First-principles data

We ran scalar-relativistic r2SCAN on an isolated pair of neutral Kr and La atoms (lowest electronic state found, relative to the separate atoms) (remark: not checked against measurements) and found that its energy relative to the separated atoms at R = 0.8 Å is 591.0 eV, its energy relative to the separated atoms at R = 0.9 Å is 378.7 eV and its energy relative to the separated atoms at R = 1 Å is 254.6 eV. When the B + Lu system (two neutral atoms in free space) (lowest electronic state found, relative to the separate atoms) is calculated with scalar-relativistic CCSD(T) (remark: not checked against measurements), the energy relative to the separated atoms at R = 1.8 Å is -0.163 eV.